DD-RSH-CAM gives Si-site Pb (PbSi) in zircon-type hafnium silicate (remark: this charge state isn't settled) a distance from the Pb atom to its nearest neighbour, O (charge +4) of 1.94 Å, a displacement of the Pb atom from the lattice site (charge +4) of 1.62 Å, a distance from the Pb atom to its nearest neighbour, O (charge +3) of 1.91 Å, a displacement of the Pb atom from the lattice site (charge +3) of 1.36 Å, a distance from the Pb atom to its nearest neighbour, O (charge 0) of 1.92 Å and a displacement of the Pb atom from the lattice site (charge 0) of 0.12 Å.